First-principles data

BiGaGe₇O₁₈ in P4₂nm, carriers: electrons | HSE06 with spin-orbit coupling where it matters | electron effective mass: 0.37 m0
ZnGa₂GeP₄ in P-42m, (0 0 1) face | r2SCAN (remark: may be polar) | E_surf: 1.1 J m⁻²
film of tetragonal MoSi₂ (001) on cubic BAs (100) | r2SCAN+rVV10 | minimum distance across the interface d_min: 2.15 Å
Fm-3m KI(100) on R-3m RbLaO2(0001) | r2SCAN+rVV10 | interfacial work of separation: 0.112 J m⁻² | minimum distance across the interface d_min: 3.82 Å | interface dipole: 0.178 eV
Fm-3m PbS(100) on F-43m ZnTe(100) | r2SCAN+rVV10 | interfacial work of separation: 0.607 J m⁻² | minimum distance across the interface d_min: 2.34 Å | interface dipole: -0.772 eV
cubic LiCl (100)/rhombohedral KTbS₂ (0001) | r2SCAN+rVV10 with HSE06 band edges (remark: 4f levels left out) | ΔE_v (film relative to the substrate): -4.81 eV | ΔE_c (film relative to the substrate): -0.0563 eV
Fm-3m SrS(100) on Pm-3m UO3(100) | r2SCAN+rVV10 with HSE06 band edges | ΔE_v (film relative to the substrate): 1.16 eV | ΔE_c (film relative to the substrate): 2.24 eV
Im-3m Cr(110) on Fd-3m MgAl2O4(110) | r2SCAN+rVV10 (remark: this method failed a lab check: work of separation) | interfacial work of separation: 1.86 J m⁻²
film of antifluorite Na₂O (111) on cubic Li₂S (111), lattice match 2 | r2SCAN+rVV10 | interfacial work of separation: 0.678 J m⁻² | minimum distance across the interface d_min: 1.76 Å | interface dipole: -0.753 eV
Fm-3m Li2S(110) on P63/mmc K3P(10-10) | r2SCAN+rVV10 with HSE06 band edges | ΔE_v (film relative to the substrate): -3.21 eV | ΔE_c (film relative to the substrate): 0.246 eV
cubic AlAs (110)/orthorhombic ScAlN₂ (010) [wurtzite (10-10)], lattice match 2 | r2SCAN+rVV10 with HSE06 band edges | ΔE_v (film relative to the substrate): 1.57 eV | ΔE_c (film relative to the substrate): -0.662 eV
hexagonal ZnO (11-20)/cubic ZnS (110), lattice match 2 | r2SCAN+rVV10 with HSE06 band edges | ΔE_v (film relative to the substrate): -0.885 eV | ΔE_c (film relative to the substrate): -1.77 eV [measured: the interface of ZnS with ZnO: valence band offset 1.7 eV (ZnS's edge is the higher, film, 298 K, UPS), conduction band offset 2.15 eV (ZnS's edge is the higher, film, derived from measured valence band offset and bandgap difference, UPS plus bandgaps)]
Fm-3m CaO(100) on I4/mmm CaO2(001) | r2SCAN+rVV10 with HSE06 band edges | ΔE_v (film relative to the substrate): 0.591 eV | ΔE_c (film relative to the substrate): 0.793 eV
cubic In₂O₃ (100)/trigonal SiO₂ (01-11) | r2SCAN+rVV10 with HSE06 band edges | ΔE_v (film relative to the substrate): 2.57 eV | ΔE_c (film relative to the substrate): -2.69 eV
film of cubic CaO (100) on trigonal BaMg₂Bi₂ (0001), lattice match 2 | r2SCAN+rVV10 | interfacial work of separation: 0.707 J m⁻² | minimum distance across the interface d_min: 2.02 Å | interface dipole: -1.57 eV
film of tetragonal MgF₂ (110) on orthorhombic AlGaN₂ (010) [wurtzite (10-10)] | r2SCAN+rVV10 | interfacial work of separation: 1.07 J m⁻² | minimum distance across the interface d_min: 1.91 Å | interface dipole: 0.554 eV